gaseous SF2Cl, name: chlorodifluorosulfur by ωB97M-V without VV10//ωB97X-D3(BJ) (remark: not checked against measurements) → mean static electronic polarizability ⟨α⟩ 6.67 Å^3
gaseous SiH(NH2), name: amidohydridosilicon by ωB97M-V without VV10//ωB97X-D3(BJ) (remark: not checked against measurements) → mean static electronic polarizability ⟨α⟩ 6.49 Å^3
gaseous GeCl3(OSiMe3), name: trichloro(trimethylsiloxy)germane by ωB97M-V without VV10//ωB97X-D3(BJ) (remark: not checked against measurements) → mean static electronic polarizability ⟨α⟩ 19.7 Å^3
gaseous Mg(SH)2, name: bis(sulfanyl)magnesium by ωB97M-V without VV10//ωB97X-D3(BJ) (remark: not checked against measurements) → mean static electronic polarizability ⟨α⟩ 10.7 Å^3
gaseous GeH2(NMe2)2, name: bis(dimethylamino)germane by ωB97M-V without VV10//ωB97X-D3(BJ) (remark: not checked against measurements) → mean static electronic polarizability ⟨α⟩ 15.2 Å^3
gaseous ZnEt(OiPr), name: ethyl(isopropoxo)zinc by ωB97M-V without VV10//ωB97X-D3(BJ) (remark: not checked against measurements) → mean static electronic polarizability ⟨α⟩ 13.8 Å^3
gaseous Bi(SH)3, name: tris(sulfanyl)bismuth by ωB97M-V without VV10//ωB97X-D3(BJ) (remark: not checked against measurements) → mean static electronic polarizability ⟨α⟩ 17.3 Å^3
gaseous VOCl, name: chlorooxovanadium by ωB97M-V without VV10//ωB97X-D3(BJ) (remark: not checked against measurements) → mean static electronic polarizability ⟨α⟩ 6.85 Å^3
gaseous RhCp(CO)(SMe2), name: carbonyl(cyclopentadienyl)(dimethyl sulfide)rhodium by ωB97M-V without VV10//ωB97X-D3(BJ) (remark: not checked against measurements) → mean static electronic polarizability ⟨α⟩ 22.6 Å^3
gaseous Sn(OH)4, name: tetrahydroxotin by ωB97M-V without VV10//ωB97X-D3(BJ) (remark: not checked against measurements) → mean static electronic polarizability ⟨α⟩ 7.85 Å^3
gaseous AlF3(SMe2), name: (dimethyl sulfide)trifluoroaluminium by ωB97M-V without VV10//ωB97X-D3(BJ) (remark: not checked against measurements) → mean static electronic polarizability ⟨α⟩ 9.96 Å^3
gaseous SiH(NEt2), name: (diethylamido)hydridosilicon by ωB97M-V without VV10//ωB97X-D3(BJ) (remark: not checked against measurements) → mean static electronic polarizability ⟨α⟩ 13.9 Å^3
gaseous AuMe(CO), name: carbonyl(methyl)gold by ωB97M-V without VV10//ωB97X-D3(BJ) (remark: not checked against measurements) → mean static electronic polarizability ⟨α⟩ 9.06 Å^3
gaseous ZrFCl2, name: dichlorofluorozirconium by ωB97M-V without VV10//ωB97X-D3(BJ) (remark: not checked against measurements) → mean static electronic polarizability ⟨α⟩ 10.5 Å^3
gaseous NCl, name: nitrogen monochloride by ωB97M-V without VV10//ωB97X-D3(BJ) (remark: not checked against measurements) → mean static electronic polarizability ⟨α⟩ 3.41 Å^3
gaseous MgI2, name: magnesium diiodide by ωB97M-V without VV10//ωB97X-D3(BJ) (remark: not checked against measurements) → mean static electronic polarizability ⟨α⟩ 14.3 Å^3
gaseous GaPhCl2, name: dichloro(phenyl)gallium by ωB97M-V without VV10//ωB97X-D3(BJ) (remark: not checked against measurements) → mean static electronic polarizability ⟨α⟩ 18.7 Å^3
gaseous NbEtF4, name: ethyltetrafluoroniobium by ωB97M-V without VV10//ωB97X-D3(BJ) (remark: not checked against measurements) → mean static electronic polarizability ⟨α⟩ 10.1 Å^3
gaseous Ir(NMe2)2, name: bis(dimethylamido)iridium by ωB97M-V without VV10//ωB97X-D3(BJ) (remark: not checked against measurements) → mean static electronic polarizability ⟨α⟩ 19.1 Å^3
gaseous Mo(tBu)F5, name: (tert-butyl)pentafluoromolybdenum by ωB97M-V without VV10//ωB97X-D3(BJ) (remark: not checked against measurements) → mean static electronic polarizability ⟨α⟩ 15.0 Å^3
gaseous AsH2(OtBu), name: (tert-butoxy)arsine by ωB97M-V without VV10//ωB97X-D3(BJ) (remark: not checked against measurements) → mean static electronic polarizability ⟨α⟩ 12.9 Å^3
gaseous Rh(CO)4, name: tetracarbonylrhodium by ωB97M-V without VV10//ωB97X-D3(BJ) (remark: not checked against measurements) → mean static electronic polarizability ⟨α⟩ 15.0 Å^3
gaseous Sn(OAc), name: (acetato)tin by ωB97M-V without VV10//ωB97X-D3(BJ) (remark: not checked against measurements) → mean static electronic polarizability ⟨α⟩ 11.7 Å^3
gaseous SnCl2, name: tin dichloride by ωB97M-V without VV10//ωB97X-D3(BJ) (remark: not checked against measurements) → mean static electronic polarizability ⟨α⟩ 10.4 Å^3
gaseous AlI2, name: aluminium diiodide by ωB97M-V without VV10//ωB97X-D3(BJ) (remark: not checked against measurements) → mean static electronic polarizability ⟨α⟩ 15.8 Å^3